DFT results

We ran r²SCAN+rVV10 on Pb3TcO6 (Cmc21) and found that its 2p orbital population per O atom (occupied states) is 4.8 and its centre of gravity of the occupied O 2p states with respect to the top of the valence band is -4.53 eV.
When intermetallic Sr$_2$PdPtAl$_4$ (Amm2, No. 38) is calculated with DFT-r2SCAN, the 4d orbital population per Pd atom (occupied states) is 9.4, the occupied Pd 4d band center relative to the Fermi level is -3.89 eV, the 5d orbital population per Pt atom (occupied states) is 9.1, the occupied Pt 5d band center relative to the Fermi level is -4.03 eV, the 3p orbital population per Al atom (occupied states) is 2.4 and the occupied Al 3p band center relative to the Fermi level is -2.74 eV.
We ran DFT-r2SCAN on RaBi$_6$O$_{20}$P$_4$ (P$\bar{1}$, No. 2) and found that its 6s orbital population per Bi atom (occupied states) is 1.8, its centre of gravity of the occupied Bi 6s states with respect to the top of the valence band is -7.83 eV, its 6p orbital population per Bi atom (occupied states) is 1.3, its centre of gravity of the occupied Bi 6p states with respect to the top of the valence band is -3.56 eV, its 3p orbital population per P atom (occupied states) is 1.0 and its centre of gravity of the occupied P 3p states with respect to the top of the valence band is -4.84 eV.
We ran DFT-r2SCAN on Sr4Rh3O10 (I4/mmm) and found that its 4d orbital population per Rh atom (occupied states) is 6.9, its occupied Rh 4d band center relative to the Fermi level is -3.97 eV, its 2p orbital population per O atom (occupied states) is 5.1 and its occupied O 2p band center relative to the Fermi level is -3.51 eV.